## hydroxylated hexagonal La<sub>2</sub>O<sub>3</sub>(0001) surface with 10.0 OH/nm², band of the antisymmetric La-O stretch of O bonded to three La and Mo (mixed with the bend of OH bonded to three La; skeletal bend at Mo bonded to Cl and four O; one mode per cell) at the reacting site after the step O-H* + MoO2Cl2 → O-MoO2Cl* + HCl, lateral cell size 1.2 nm²
DFT-PBEsol results
remark: not checked against measurements; one of several forms of this termination; the product may have lower forms; less sure, as it couples to atoms that were held
integrated IR absorption intensity per cell, polarised along the surface normal: 0.0 km/mol

## AlI<sub>3</sub> on Al/Ni-terminated NiAl(110) with preadsorbed acac (2.4 nm⁻²), 1.64 nm² cell, acac: acetylacetonate
rev-vdW-DF2 results
remark: it may split as it lands
minimum adsorbate–surface Al–Ni distance: 2.30 Å
shortest bond from adsorbate Al to surface Al: 3.02 Å
minimum adsorbate–surface I–Ni distance: 2.70 Å
minimum adsorbate–surface I–Al distance: 3.14 Å
longest aluminum-iodine bond length in the adsorbate: 2.96 Å

## HfO<sub>2</sub>/SiO<sub>2</sub>/Si(001), O atom (bonded to 2 Si at 1.64 to 1.68 Å with an angle of 140°; 5.8 Å from the defect's centre; 0.1 Å into the Si from the Si/SiO2 interface at the channel's upper face) at interstitial H (charge -1; 1.4 Å into the amorphous SiO2 from the Si/SiO2 interface at the channel's upper face) in a stack
HSE06 ΔSCF results
remark: atoms' shifts narrowly missed their lab check; one small model of the interface; includes this model's interface dipole
E<sub>B</sub>(O 1s) − mean E<sub>B</sub>(O 1s, interior of defect-free a-SiO<sub>2</sub> on the upper channel face): -1.42 eV

## the reaction Al(CH3)Cl2* → Al(CH3)Cl* + Cl* on Rh(100)
harmonic transition-state theory on RPBE//rev-vdW-DF2 results
log10(k<sub>f</sub>/s⁻¹) at 200 °C: 11.3
log10(k<sub>f</sub>/s⁻¹) at 300 °C: 11.5
log10(k<sub>f</sub>/s⁻¹) at 400 °C: 11.7
base-10 logarithm of the per-site reverse rate constant in s⁻¹ at 300 °C and unit coverages: 9.5
log10 of the fraction of gas-phase collisions with the surface that lead to reaction at 300 °C: 0.0

## layered hexagonal phase of AlN containing zinc at 8.33% and zirconium at 8.33% of the cation sites, constrained to stay flat, epitaxially strained to the (0001) plane of the wurtzite phase at -1% biaxial strain, single Al<sub>40</sub>Zn<sub>4</sub>Zr<sub>4</sub>N<sub>48</sub> SQS
DFT (r2SCAN) results
remark: not checked against measurements
ΔE relative to the wurtzite film: 430.3 meV per formula unit

## HfF<sub>4</sub>(100) facet, ligand transfer F* + In(CH3)3 → CH3* + InF(CH3)2, which hands CH3 to a top Hf atom (originally bonded to 6 F), lateral cell area of 1.52 nm²
r2SCAN+rVV10 results
remark: this method missed its lab check on barriers
E<sub>a</sub> from the adsorbed state: 0.06 eV
energy of the transition state relative to the isolated reactants: -1.10 eV
reverse barrier from the adsorbed products: 0.08 eV

## amorphous InZnO_x (In/Zn = 5/1), O atom (bonded to 3 In and 1 Zn; 3.66 Å from the defect) at an O vacancy with one H 2.8 Å away (charge -1; as H on metal; the missing O was bonded to 2 In and 1 Zn; the metals nearest to the vacant site are In at 1.8 Å, Zn at 1.9 Å, In at 2.5 Å, Zn at 2.7 Å and In at 3.6 Å)
HSE06 on r2SCAN geometries results
remark: such values missed their lab check; a learned potential made the glass; it may ionize in a larger cell; metals trap two of the electrons, and in HSE06 such forms are almost never as stable as charge +1
¹⁷O quadrupole coupling constant (C_Q): 3.25 MHz

## Mo(CH<sub>2</sub>CHCH<sub>2</sub>)<sub>4</sub> + SiH<sub>3</sub>N(CH<sub>3</sub>)<sub>2</sub> → Mo(CH<sub>2</sub>CHCH<sub>2</sub>)<sub>3</sub>(N(CH<sub>3</sub>)<sub>2</sub>) + SiH<sub>3</sub>CH<sub>2</sub>CHCH<sub>2</sub> ligand-transfer reaction in the gas phase
PBE0-D3(BJ)//ωB97X-D3(BJ) results
remark: not checked against measurements; part of the path wasn't followed, so the barrier may be higher
enthalpic barrier at 298 K from infinitely separated reactants along the singlet reaction path: 201.6 kJ/mol

## reaction Ni(CH2CHCH2)(Cp)* → Ni(CH2CHCH)(Cp)* + H* on Ni/Si-terminated NiSi(111) precovered with 2.6 N(CH3)2 per nm², simulation cell of 1.16 nm² in the surface plane
RPBE//rev-vdW-DF2 results
remark: the layer rearranges into a higher form than its reference, and a lower one may exist; the barrier may be too low, as DFT didn't follow the whole path; it binds differently on the clean surface
TS energy shift, covered minus clean surface, gas-referenced: 1.26 eV

## SnF<sub>4</sub>(001) facet, reaction Sn(OCH3)2* + F* + CH3OH(g) → Sn(OCH3)3* + HF(g) at a top Sn atom (originally bonded to 6 F), lateral cell area of 1.65 nm²
r2SCAN+rVV10 results
remark: not checked against measurements
ΔE of ligand uptake: 0.21 eV

## wurtzite AlN (space group P63mc), Ge on Al's site next to Ti on Al's site, charge +1, spin 1/2, about Cs symmetry, nucleus: N with 3 Al at 1.87 to 1.90 Å and 1 Ti at 1.95 Å, 1.95 Å from the atom with the most spin, mean of 2 alike
r2SCAN on HSE06 geometries results
¹⁴N quadrupole coupling constant e²qQ/h: -0.81 MHz
local spin population from Voronoi analysis: 0.000 electrons

## adsorbate-free Al(111) surface, ordered monolayer of the alkyne C20H38 (R-C≡CH → RCC* + ½ H2, R = octadecyl), molecular coverage 3.63 nm⁻², 1 per periodic cell
BEEF-vdW on rev-vdW-DF2 geometries results
remark: this kind of calculation missed its lab check; such changes were mostly too negative; a thicker slab binds a little more weakly
work function shift ΔΦ on coating: -1.15 eV